When a Ga atom (with a share of the trapped electrons; neighbours O at 1.96, 2.04, 2.10 and 2.20 Å; nearest metal In at 2.74 Å; 3.24 Å from the defect) at interstitial H (charge -1; as a hydroxyl; nearest metals Ga at 2.5 Å, Ga at 2.7 Å, In at 2.8 Å, Ga at 3.2 Å and Zn at 3.2 Å) in amorphous InGaZnO4 is calculated with r2SCAN ΔSCF (remark: not checked against measurements; a learned potential made the glass; it may ionize in a larger cell; metals trap two of the electrons, and in HSE06 such forms are almost never as stable as charge +1; includes a lasting rearrangement of the glass; without the cell's charged background, about 0.2 eV higher per unit of positive charge), the Ga 2p BE shift vs. mean Ga BE of the defect-free film is -0.49 eV.

We ran HSE06 ΔSCF on r2SCAN geometries on a nearest-neighbor $\mathrm{Ga_{i}}$–$\mathrm{C_{O}}$ pair in β-Ga$_2$O$_3$ (charge +3, on the Ga site with 4 O at 1.84 to 1.87 Å and the O site with 3 Ga at 1.84 to 1.94 Å, atom: Ga with 3 O at 1.80 to 2.00 Å and 1 C at 1.91 Å, part of the defect) (remark: such values missed their lab check, which had only other elements) and found that its Ga 2p core-level shift with respect to the site-averaged pristine bulk value is 1.02 eV.